First-principles data

compound; system; functional; theoretical E_g [eV]
Si₃H; 2D sheet, outermost H replaced by Cl; DFT-HSE06; 1.63